Calculated properties

tetragonal strontium dicarbide; HSE06@PBE; calculated Eg (direct) 3.758 eV